Simulation summary

At the hybrid DFT (HSE06) level, La4Sn3 [I-43d, cubic] shows a ρ of 6.37 g/cm3 and an E_compound − E_competing phases of -16 meV atom⁻¹.